Compound & Space group & System & Functional & Remark & Result \\
\hline
MgCd$_4$ZnS$_6$ (magnesium cadmium zinc sulfide) & Pm & neutral Cd vacancy defect (site 2 of 4), 24-atom supercell & DFT (PBEsol) & doubtful & total magnetic moment per cell 0.297 μ_B; largest single-site spin moment (m$_{max}$) 0.073 μ_B \\
Ti-Ta-Fe compound Ti$_2$TaFe & I4/mmm & - & DFT (PBEsol) & doubtful: it relaxed to a cell whose proportions differ from the given one's by over 8% & magnetization M 0.04 μ_B/atom \\
Sc2Ir5B4 & Fmmm & neutral Ir vacancy (site 2 of 3), 33-atom cell, from the pure elements & DFT (PBEsol) & - & E$_{form}$ 2.68 eV \\
ZrB$_2$ (zirconium boride) & - & thin (10$\bar{1}$1)-oriented layer, t ≈ 13 Å, outermost Zr atoms replaced with Hf & HSE06 hybrid DFT & - & vacuum work function 4.35 eV \\
rhombohedral perovskite BiAlO$_3$ & - & substitutional Cr impurity at the Bi site, sublattice concentration 1/8 & DFT (PBEsol) & - & total magnetic moment per cell 3 μ_B; largest single-site spin moment (m$_{max}$) 2.848 μ_B \\
Na$_2$NiO$_2$ (sodium nickel oxide) & Cmc2$_1$ & substitutional Cr impurity at the Ni site, sublattice concentration 1/6 & HSE06 hybrid DFT & - & computed largest E$_g$ near the Fermi energy 2.730 eV; computed ε(lowest unoccupied) − ε(highest occupied) 2.730 eV; total magnetic moment per cell 4 μ_B; largest single-site spin moment (m$_{max}$) 3.498 μ_B \\
FeN$_2$ (iron nitride) & Pnnm & (010) surface, 6.8 Å thick layer & r2SCAN+rVV10 & - & γ$_{surf}$ 2.35 J/m² \\
YB$_6$ (yttrium boride) & Pm$\bar{3}$m & substitutional Se impurity at the B site, sublattice concentration 1/24 & HSE06 hybrid DFT & doubtful & ΔE$_{sub}$ 4.07 eV \\
TlHfS$_2$F(100) surface & P2$_1$/m & 15.0 Å thick layer & HSE06 hybrid DFT & - & γ$_{surf}$ 0.12 J/m² \\
NbO-type MoN & - & substitutional F impurity at the N site, sublattice concentration 1/12 & r2SCAN+rVV10 & - & density of states N(E) averaged over approximately E$_F$ ± 0.4 eV 0.383 states/eV per atom \\
BaCoSe$_2$O$_8$ & R$\bar{3}$ & neutral F interstitial, 36-atom supercell & r2SCAN meta-GGA & - & largest displacement magnitude among host-lattice atoms 0.739 Å \\
In2PbCl2Br2 & P-1 & - & HSE06 hybrid DFT & - & computed largest E$_g$ near the Fermi energy 2.476 eV; computed ε(lowest unoccupied) − ε(highest occupied) 2.476 eV \\
W-Ir-Al compound WIr$_2$Al$_8$ & Immm & (001) surface, 11.0 Å thick layer & r2SCAN meta-GGA & - & γ$_{surf}$ 1.96 J/m² \\
Mg$_2$CdZnTe$_4$ (magnesium cadmium zinc telluride) & R3m & (11$\bar{2}$0) surface, 11.2 Å thick layer & HISS & - & conduction band minimum below the vacuum level 3.22 eV \\
Ba-Rh-Cu compound BaRhCu$_2$ & R$\bar{3}$m & (11$\bar{2}$0) surface, 4.3 Å thick layer & HSE06 hybrid DFT & - & density of states N(E) averaged over approximately E$_F$ ± 0.2 eV 0.444 states/eV per atom \\
PbRuTeO$_6$(11$\bar{2}$0) surface & P312 & 10.5 Å thick layer & HSE06 hybrid DFT & - & conduction band minimum below the vacuum level 5.23 eV \\
TiTaN & P3m1 & C substituting for N, 1 in 9 & HSE12s+SOC & - & density of states N(E) averaged over approximately E$_F$ ± 0.4 eV 0.188 states/eV per atom \\
Al4GaInP6 & P3m1 & neutral aluminum-on-indium antisite, pure-element reservoirs, 48-atom supercell & BEEF-vdW & doubtful: it includes the strain energy of another functional's geometry & E$_{form}$ -1.27 eV \\
Ta-Cu-Al compound TaCuAl$_2$ & P4/mmm & neutral Al vacancy defect, pure-element reservoirs, 32-atom supercell & r2SCAN meta-GGA & - & E$_{form}$ 2.55 eV \\
CoCu6Al & Pmmm & Ga substituting for Co, 1 in 4 & HSEsol & - & density of states N(E) averaged over approximately E$_F$ ± 0.4 eV 0.239 states/eV per atom; near-E$_F$ spin polarization -0.45 %; total magnetic moment per cell 2.052 μ_B; largest single-site spin moment (m$_{max}$) 2.032 μ_B \\
Ba-Rh-In compound BaRh$_2$In & R$\bar{3}$m & - & vdW-DF3-opt2 & - & density of states N(E) averaged over approximately E$_F$ ± 0.2 eV 0.771 states/eV per atom; average electron speed at the Fermi level 3.519 10⁵ m/s \\
PbSn$_5$Se$_6$ (lead tin selenide) & C2/m & neutral Ar interstitial, pure-element reservoirs, 36-atom supercell & DFT (PBEsol) & - & E$_{form}$ 3.00 eV \\
Cd$_7$Se$_5$Te$_2$ & I$\bar{4}$m2 & neutral Te vacancy defect, 28-atom supercell & r2SCAN meta-GGA & - & average outward relaxation of the first-neighbor shell around the defect -0.372 Å; largest displacement magnitude among host-lattice atoms 1.115 Å \\
In2Ga3Sb5 & I-4m2 & (100) surface, 8.9 Å film & r2SCAN+rVV10 & - & IP 4.71 eV \\